DFT results

We ran r²SCAN+U on monoclinic Cs3K2Co2F12 (cesium potassium cobalt fluoride) (#6) and found that its cell volume per atom is 18.0 Å³ per atom. When monoclinic ordered Cs1.75Na1.25CeF6 (#4) is calculated with r²SCAN+U, the cell volume per atom is 19.3 Å³ per atom.